First-principles data

We ran PBEsol on the (010) surface of RuCuBC in Amm2 (7.0 Å film) and found that its specific surface energy is 2.0 J/m².

We ran PBE on the (110) surface plane of B2 IrAl in Pm$\bar{3}$m (4.2 Å thin film) (remark: doubtful: it includes the strain energy of another functional's geometry) and found that its specific surface energy is 2.2 J/m².

We ran PET-OMat-S (machine-learned potential) on the (100) surface of In in I4/mmm (7.7 Å film) (remark: doubtful) and found that its specific surface energy is 0.4 J/m². Experiment gives In (I4/mmm) a mean surface energy of 0.674 J/m² (high temperature, near melting point).

We ran PBE on the (001) surface of Ti2NbN3 in Immm (4.6 Å film) and found that its specific surface energy is 2.5 J/m².

We ran MACE-MPA-0 (machine-learned potential) on the (100) surface plane of tetragonal ScAu$_{2}$ in I4/mmm (5.3 Å thin film) and found that its specific surface energy is 1.4 J/m².

When the ordered In0.25Ga0.25Al0.5Sb(010) surface in Cm (4.4 Å film) is calculated with PET-OMat-S (machine-learned potential), the specific surface energy is 0.4 J/m².

We ran rSCAN on the (010) surface of Ga3AlAs3Sb in Cm (4.1 Å film) (remark: doubtful: it includes the strain energy of another functional's geometry) and found that its specific surface energy is 0.5 J/m².

When the (110) surface of MgCdTe2 in I-42d (9.1 Å film) is calculated with PET-OMAD-S+D3(BJ) (machine-learned potential), the specific surface energy is 0.5 J/m².

When the (001) surface of rutile SnO2 in P42/mnm (9.7 Å film) is calculated with PBE+D3(BJ) (remark: doubtful: it includes the strain energy of another functional's geometry), the specific surface energy is 2.1 J/m².

When the (110) surface plane of cubic CoCuAl in F$\bar{4}$3m (5.8 Å thin film) is calculated with PBEsol (remark: doubtful), the specific surface energy is 1.5 J/m².

When the (110) surface of Fe2CoNi in P4/mmm (6.2 Å film) is calculated with LDA (remark: doubtful: it includes the strain energy of another functional's geometry), the specific surface energy is 2.7 J/m².

We ran PET-OMAD-S (machine-learned potential) on the (010) surface plane of orthorhombic RhPbBi in Ima2 (6.7 Å thin film) and found that its specific surface energy is 0.4 J/m².